Calculated properties

r²SCAN+rVV10 with HSE06 band edges predicts that the hexagonal ZrNi3(0001)/cubic PbSe(111) interface (remark: this method failed a lab check: a barrier's change between two metals on one substrate) has a hole barrier height of 0.800 eV.
r²SCAN with hybrid band edges predicts that GaN with an a-Nb0.9Si0.1O2.45 overlayer (remark: a learned potential made the glass) has a hole barrier height of 1.16 eV.
r²SCAN with HSE06 band edges gives the RhTi/a-Al2O3 interface (remark: a learned potential made the glass; doubtful) a hole barrier height of 4.46 eV.
r²SCAN with hybrid band edges gives GaN with an a-AlBO3 overlayer (remark: a learned potential made the glass) a hole barrier height of 1.74 eV.
r²SCAN with HSE06 band edges predicts that the Re/a-SiO2 interface (remark: a learned potential made the glass; doubtful) has a hole barrier height of 5.01 eV.
r²SCAN with HSE06 band edges predicts that the Pb/a-SiO2 interface (remark: a learned potential made the glass; doubtful) has a hole barrier height of 5.42 eV.
r²SCAN with hybrid band edges gives amorphous Hf0.7Y0.3O1.85 on GaN (remark: a learned potential made the glass) a hole barrier height of 1.17 eV.
r²SCAN with HSE06 band edges gives the Tl3Co/a-ZrO2 interface (remark: a learned potential made the glass; doubtful) a hole barrier height of 3.87 eV.
r²SCAN with HSE06 band edges predicts that Cd3Ru on amorphous SiO2 (remark: a learned potential made the glass; doubtful) has a hole barrier height of 5.53 eV.
r²SCAN with HSE06 band edges predicts that the Ba3Zr/a-HfO2 interface (remark: a learned potential made the glass; doubtful) has a hole barrier height of 4.61 eV.
r²SCAN with HSE06 band edges predicts that the CaCd/a-Al2O3 interface (remark: a learned potential made the glass; doubtful) has a hole barrier height of 5.04 eV.
r²SCAN with hybrid band edges gives 4H-SiC with an a-Nd0.7Al0.3O1.5 overlayer (remark: a learned potential made the glass; 4f levels left out) a hole barrier height of 1.93 eV.
r²SCAN with HSE06 band edges gives the BeIr/a-SiO2 interface (remark: a learned potential made the glass; doubtful) a hole barrier height of 4.92 eV.
r²SCAN with HSE06 band edges predicts that AgIr on amorphous Al2O3 (remark: a learned potential made the glass; doubtful) has a hole barrier height of 4.15 eV.
r²SCAN with HSE06 band edges gives the Tc3Au/a-HfSiO4 interface (remark: a learned potential made the glass; doubtful) a hole barrier height of 4.18 eV.
r²SCAN with HSE06 band edges gives the Tl3Hf/a-Al2O3 interface (remark: a learned potential made the glass; doubtful) a hole barrier height of 4.31 eV.
r²SCAN with hybrid band edges predicts that 4H-SiC with an a-Ta0.9Si0.1O2.45 overlayer (remark: a learned potential made the glass) has a hole barrier height of 2.34 eV.
r²SCAN with HSE06 band edges gives the Sr/a-SiO2 interface (remark: a learned potential made the glass; doubtful) a hole barrier height of 6.45 eV.
r²SCAN with HSE06 band edges gives the V3Ni/a-Al2O3 interface (remark: a learned potential made the glass; doubtful) a hole barrier height of 4.32 eV.
r²SCAN with HSE06 band edges predicts that the Mg3Ba/a-Al2O3 interface (remark: a learned potential made the glass; doubtful) has a hole barrier height of 5.06 eV.
r²SCAN+rVV10 with HSE06 band edges predicts that the orthorhombic AuSn4(010)/tetragonal Bi2OS2(001) interface (remark: this method failed a lab check: a barrier's change between two metals on one substrate) has a hole barrier height of 1.44 eV.
r²SCAN with HSE06 band edges predicts that the Al3Au/a-SiO2 interface (remark: a learned potential made the glass; doubtful) has a hole barrier height of 5.07 eV.
r²SCAN with HSE06 band edges predicts that the Zr3Pd/a-SiO2 interface (remark: a learned potential made the glass; doubtful) has a hole barrier height of 5.53 eV.
r²SCAN with HSE06 band edges gives the IrPt/a-HfO2 interface (remark: a learned potential made the glass; doubtful) a hole barrier height of 2.78 eV.
r²SCAN+rVV10 with HSE06 band edges gives the hexagonal Ti2InN(0001)/rhombohedral Bi2Se3(0001) interface, coincidence cell 2 (remark: this method failed a lab check: a barrier's change between two metals on one substrate) a hole barrier height of 1.10 eV.
r²SCAN+rVV10 with HSE06 band edges predicts that the fcc Cu(100)/tetragonal Bi2OS2(001) interface (remark: this method failed a lab check: a barrier's change between two metals on one substrate) has a hole barrier height of 1.35 eV.
r²SCAN with hybrid band edges gives 4H-SiC with an a-Sc0.9Ca0.1O1.45 overlayer (remark: a learned potential made the glass) a hole barrier height of 2.32 eV.
r²SCAN with hybrid band edges gives GaN with an a-Hf0.7Mg0.3O1.7 overlayer (remark: a learned potential made the glass) a hole barrier height of 1.07 eV.
r²SCAN with HSE06 band edges gives TaY on amorphous ZrO2 (remark: a learned potential made the glass; doubtful) a hole barrier height of 4.39 eV.
r²SCAN with HSE06 band edges gives BeTa on amorphous Al2O3 (remark: a learned potential made the glass; doubtful) a hole barrier height of 4.51 eV.
r²SCAN with HSE06 band edges gives the Ti3Sn/a-HfO2 interface (remark: a learned potential made the glass; doubtful) a hole barrier height of 4.27 eV.
r²SCAN with hybrid band edges predicts that GaN with an a-Al0.7La0.3O0.91N0.39 overlayer (remark: a learned potential made the glass) has a hole barrier height of -0.162 eV.